Simulation summary

VTe2 [P-3m1], +2.4% shear strain between [1-100] and [0001] / HISS / highest spin moment of any atom 2.043 μB
CdRhF6 [R-3] / hybrid DFT (HSE06) / highest spin moment of any atom 0.798 μB
Ba2OsBiO6 [R-3], -0.75% uniaxial strain along [1-100] / r²SCAN+D3(BJ) (remark: not the ground state) / highest spin moment of any atom 1.624 μB
A15 Fe, -1.2% biaxial strain in the (001) plane / PBEsol+SOC (remark: doubtful: the result may owe much to the strain of another method's geometry) / highest spin moment of any atom 2.283 μB; vs experiment: unstrained Fe (γ (fcc), Fm-3m): ordered moment = 0.7 μB (for Fe, approximate, metastable γ-Fe at low temperature)